First-principles data

crystal	symmetry	case	theory	remark	energy of substitution [eV]
Zr5Te6	P-3m1	lutetium on the zirconium site (LuZr) (site 1 of 4), sublattice concentration 1/15	r2SCAN+SOC	doubtful: it includes the strain energy of another functional's geometry	-0.30
tetragonal yttrium dicarbide	I4/mmm	oxygen on the carbon site (OC), sublattice concentration 1/16	r2SCAN	-	-2.18
CaNi4Si6	I-42m	antimony on the silicon site (SbSi) (8-fold site), sublattice concentration 1/18	PBEsol	-	1.01
Mo2RhCo	P4/mmm	W substituting for Mo, 1 in 16	BLYP	doubtful: it includes the strain energy of another functional's geometry	0.03
Cu2C3S3	P-1	Be substituting for Cu (site 2 of 3), 1 in 8	HSE06	-	-0.57
CuAu-ordered CuAlSe2	P-4m2	Zn substituting for Cu, 1 in 8	r2SCAN+D3(BJ)	doubtful	1.44
Al3NP2	Imm2	C substituting for N, 1 in 9	OFR2	doubtful: it includes the strain energy of another functional's geometry	2.85
Hf2Sn2S7Se	Pm	Al substituting for Sn (next to 4 S and 2 Se), 1 in 4	r2SCAN+rVV10	-	-0.72
hexagonal titanium diboride	-	fluorine on the boron site (FB), sublattice concentration 1/16	SevenNet-l3i5 (machine-learned potential)	-	2.07
cubic BaZrO3	Pm-3m	Lu substituting for Ba, 1 in 8	HSE06	doubtful: it includes the strain energy of another functional's geometry	2.42
TaW3S4Se4	Pmm2	arsenic on the selenium site (AsSe) (next to 3 W), sublattice concentration 1/8	PET-OMat-S (machine-learned potential)	doubtful: it includes the strain energy of another functional's geometry	1.21
VRu2Si	P4/mmm	Cr substituting for V, 1 in 8	PBEsol	-	0.59
3R β-CuCNS	-	selenium on the copper site (SeCu), sublattice concentration 1/16	PBEsol	-	2.42
breyite (CaSiO3)	P-1	Cu substituting for Ca (site 3 of 3), 1 in 6	r2SCAN+D3(BJ)-ATM	-	7.01
Zn3N2	Ia-3	Al substituting for Zn, 1 in 24	PBEsol+D3	doubtful: it includes the strain energy of another functional's geometry	-1.72
Ba2Au4Sn3Sb	C222	calcium on the barium site (CaBa), sublattice concentration 1/6	PET-MAD-S 1.6 (machine-learned potential)	-	0.93
TaPd	P4/nmm	aluminum on the palladium site (AlPd), sublattice concentration 1/16	PBEsol	-	0.52
V3SnO8	P2	tantalum on the vanadium site (Ta_V) (site 2 of 3), sublattice concentration 1/6	MS0	doubtful: it includes the strain energy of another functional's geometry	-1.50
Ti3ZnAl	C2/c	indium on the aluminum site (InAl), sublattice concentration 1/6	MACE-MPA-0 (machine-learned potential)	-	0.54
MgCr5Se8	I-4m2	molybdenum on the chromium site (MoCr) (4-fold site), sublattice concentration 1/10	r2SCAN	-	1.65
ordered Sr2Sb0.5As0.5	P4/mmm	calcium on the strontium site (CaSr), sublattice concentration 1/16	WC	doubtful: it includes the strain energy of another functional's geometry	-0.05
Zr2PtSi2	P4/mbm	Ir substituting for Pt, 1 in 6	PBEsol	-	0.00
MgHg2Te3	Cm	selenium on the tellurium site (SeTe) (next to 2 Hg and 2 Mg), sublattice concentration 1/18	MS1	doubtful: it includes the strain energy of another functional's geometry	-0.32
Mg3Zr4	P6_3/m	tin on the magnesium site (SnMg), sublattice concentration 1/12	TM	doubtful: it includes the strain energy of another functional's geometry	-1.38